| Formula | Space group | System | Functional | Result |
|---|---|---|---|---|
| Ag₂CuRu | P4mm | - | HSE03 | lowest zone-centre optic mode frequency (negative when imaginary) 70.58 cm-1 |
| AuSn | P6/mmm | in the CuSn lattice | DFT-PBEsol | lowest zone-centre optic mode frequency (negative when imaginary) -100.5 cm-1 |
| Cs3Au2Br | P4/mmm | - | DFT-r2SCAN | lowest zone-centre optic mode frequency (negative when imaginary) 28.97 cm-1 |
| Nb₂MoNi | P4/mmm | - | MACE-MPA-0 (machine-learned potential) | lowest zone-centre optic mode frequency (negative when imaginary) 97.36 cm-1 |
| CsIrS₂ | R3m | - | DFT-r2SCAN | lowest zone-centre optic mode frequency (negative when imaginary) 65.23 cm-1; κl,avg (300 K) 12.39 W/m-K; basal-plane (⊥ c) lattice thermal conductivity at T = 300 K 16.89 W/m-K; κL along the c axis at 300 K 3.394 W/m-K; direction-averaged lattice contribution to the thermal conductivity at 300 K with every element isotopically pure 12.51 W/m-K |
| Pd₈TeS | P-4 | - | CHGNet 0.3.0 (machine-learned potential) | lowest zone-centre optic mode frequency (negative when imaginary) 38.09 cm-1 |
| Cs₂KCl₃ | P-3m1 | - | DFT-r2SCAN | lowest zone-centre optic mode frequency (negative when imaginary) 43.69 cm-1 |
| Zr₂Nb₂Zn | I4/mmm | - | PET-OMAD-S (machine-learned potential) | lowest zone-centre optic mode frequency (negative when imaginary) 89.86 cm-1 |
| KLi2F3 | Immm | -1.6% biaxial strain in the (010) plane | PET-MAD-S 1.6 (machine-learned potential) | lowest zone-centre optic mode frequency (negative when imaginary) 135.4 cm-1 |
| Zn₅S₄Te | P3m1 | uniaxially strained by -2% along [1-100] | DFT-HSE06 | lowest zone-centre optic mode frequency (negative when imaginary) 23.05 cm-1 |
| VRh2Ni | P4/mmm | - | SevenNet-l3i5 (machine-learned potential) | lowest zone-centre optic mode frequency (negative when imaginary) 76.95 cm-1 |
| Zn₆TiO₈ | Fm-3m | - | DFT-r2SCAN | lowest zone-centre optic mode frequency (negative when imaginary) 65.25 cm-1; one-third of the trace of the high-frequency dielectric tensor 4.707; orientationally averaged refractive index in the long-wavelength limit 2.170; birefringence n∥ − n⊥ relative to the optic axis 0.000 |